DFT results

When YSO(110) surface in Cmce (10.2 Å film) is calculated with r2SCAN, the surface formation energy is 1.16 J m-2. We ran PBEsol on Rb2NaCrF6(110) surface in Fm-3m (8.9 Å film) and found that its surface formation energy is 0.46 J m-2. When CuAsSe2(100) surface in Pna2_1 (11.4 Å film) is calculated with LDA (remark: doubtful: it includes the strain energy of another functional's geometry), the surface formation energy is 0.33 J m-2. We ran r2SCAN on Au5Cu2(001) surface in C2/c (7.3 Å film) (remark: doubtful: the cells may differ in a second way, such as a distortion that only some of them made, so their differences needn't come from the stated change) and found that its surface formation energy is 1.04 J m-2.